Computed values

DFT (PBE) gives ordered Zn₀.₈Cd₀.₂S₀.₆Se₀.₄ in Cm a hole eff. mass (directional harmonic avg.) of 0.290 m_e and a formation energy referenced to the Cm phases of Cd₅S₃Se₂ and Zn₅S₃Se₂ of 7.527 meV/atom. GLLB-SC predicts that MoTeSe in C2/m has a hole eff. mass (directional harmonic avg.) of 1.265 m_e. DFT (PBEsol) gives ordered Hf₀.₇₅Zr₀.₂₅O₂ in P1 (remark: doubtful) a hole eff. mass (directional harmonic avg.) of 2.574 m_e. SCAN predicts that Sr2HfTiO6 in I4/m (remark: doubtful) has a hole eff. mass (directional harmonic avg.) of 1.761 m_e. PBE+D3(BJ) predicts that ordered Mg₀.₂₅Cd₀.₂₅Zn₀.₅O in Cm has a hole eff. mass (directional harmonic avg.) of 0.563 m_e. DFT (PBE) gives Ti₂SnBaO₆ in I4mm (remark: doubtful) a hole eff. mass (directional harmonic avg.) of 1.167 m_e. r2SCAN+D3(BJ) predicts that a sheet of Hf2SnS6 in C2/m (2 layers) has a hole eff. mass (directional harmonic avg.) of 0.433 m_e. DFT (PBEsol) gives ordered Hf₀.₅Zr₀.₅GeO₄ in Pm a hole eff. mass (directional harmonic avg.) of 2.165 m_e. LAK predicts that ordered In₀.₅Ga₀.₅AlO₃ in Cm has a hole eff. mass (directional harmonic avg.) of 2.901 m_e. non-SCC DFTB+LJ (tight binding) predicts that a nanosheet of rhombohedral BN (4 layers) has a hole eff. mass (directional harmonic avg.) of 0.657 m_e. DFT (PBE) gives ordered Al₀.₅In₁.₅O₃ in R3 (remark: doubtful) a hole eff. mass (directional harmonic avg.) of 1.761 m_e. PBE+D3(BJ) gives a sheet of BiSbSe2I2 in P21/m (1 layer) a hole eff. mass (directional harmonic avg.) of 1.150 m_e.